Computed values

| Compound | Case | Theory | Remark | Domain-wall motion barrier without the defect, for the same wall area [eV] |
|---|---|---|---|---|
| missing O atom at the 180° domain boundary on (10-10) in wurtzite-phase ZnO | zigzag inversion domain boundary (IDB*), charge state q = +2, one defect per 201 Å² of wall, planar wall motion | LDA on r²SCAN+rVV10 geometries | not checked against measurements | 3.099 |
| Gd in place of Hf at the 180° domain wall on (010) in polar orthorhombic (Pca21) Hf0.5Zr0.5O2 | with the tetragonal pattern reversed and the polar layers in register, which is locally Pbca, cations ordered in planes that alternate along c, charge -1, defect at (0, 0, 0) of the non-polar parent's cell, one defect per 53 Å² of wall, wall moving with oxygen crossing the cation plane | PBEsol on r²SCAN+rVV10 geometries | not checked against measurements | 0.729 |
| Sc in place of Ga paired with O in place of N at the 180° domain wall on (21-30) in wurtzite GaN | an IDB* with a kink every 2½ cells, whose step moves those kinks, charge +1, defect at (0.333, 0.667, 0) and (-0.333, 0.333, 0) of the non-polar parent's cell, one defect per 87 Å² of wall | PBEsol on r²SCAN+rVV10 geometries | not checked against measurements | 1.095 |
| Zr in place of Al at the 180° domain wall on (10-10) in wurtzite AlN | the zigzag inversion boundary IDB*, charge +1, one defect per 185 Å² of wall, wall moving held flat | PBEsol on r²SCAN+rVV10 geometries | not checked against measurements | 5.594 |
| lanthanum replacing zirconium paired with a vacancy of oxygen at the 180-degree domain wall on (010) in polar orthorhombic (Pca21) ZrO₂ | X2^- mode changes sign across the DW, polar layers unshifted (locally Pbca), q = +1, pair at (0, 0, 0) and (-0.25, -0.25, -0.25) in the nonpolar reference cell, O_3c site, 1 pair/54 Å² of DW, DW motion by O shifts across the cation plane | r²SCAN on r²SCAN+rVV10 geometries | not checked against measurements | 0.688 |
| Ta-for-Hf substitution at the (100)-plane 180° ferroelectric domain wall in o-phase (Pca2_1) Hf₀.₅Zr₀.₅O₂ | with the tetragonal pattern reversed and the polar layers in register, cations ordered in planes that alternate along c, charge +1, defect at (0, 0, 0) of the non-polar parent's cell, one defect per 51 Å² of wall, wall moving with oxygen crossing the cation plane | LDA on r²SCAN+rVV10 geometries | not checked against measurements | 0.138 |
| aluminum replacing hafnium paired with a vacancy of oxygen at the 180-degree domain wall on (100) in polar orthorhombic (Pca21) Hf₀.₅Zr₀.₅O₂ | with the tetragonal pattern reversed and the polar layers in register, cations ordered in planes that alternate along c, charge +1, defect at (0, 0, 0) and (0.25, -0.25, -0.25) of the non-polar parent's cell, 3-fold O site, one defect per 51 Å² of wall, wall moving with oxygen crossing the cation plane | PBEsol on r²SCAN+rVV10 geometries | not checked against measurements | 0.116 |
| Mg-for-Al substitution at the (21-30) 180° domain wall of wurtzite-structure AlN | kinked IDB* (one kink per 2½ cells) advancing by kink motion, +4% biaxial strain in the plane normal to the polar axis, defect charge -1, wall area per defect 83 Å² | r²SCAN+rVV10 | not checked against measurements | 0.665 |